Ag3LaSb2 (P-3m1, No. 164), (10-10) slab, 8.0 Å slab by HSE06 hybrid DFT (remark: doubtful: it includes the strain energy of another functional's geometry) => surface energy σ 0.80 J m-2
In3CuRh2La3 (P-62m, No. 189), (10-10) slab, 6.5 Å slab by HSE06 hybrid DFT (remark: doubtful: it includes the strain energy of another functional's geometry) => surface energy σ 1.05 J m-2
RhSc3 (Pnma, No. 62), (010) slab, 4.2 Å slab by vdW-DF2 (remark: doubtful: it includes the strain energy of another functional's geometry) => surface energy σ 1.28 J m-2
ordered Mg0.5Hg0.5Te (Pmn21, No. 31), (100) slab, 9.2 Å slab by WC (remark: doubtful: it includes the strain energy of another functional's geometry) => surface energy σ 0.32 J m-2